First-principles data

migration of Ni atoms through the bulk rhodium lattice / DFT-r2SCAN (remark: this method missed its lab check) / ΔE_sub of Ni relative to the most stable Ni state there 0.00 eV / energy of the Ni_Rh–v_Rh pair above the most favourable Ni configuration there 1.80 eV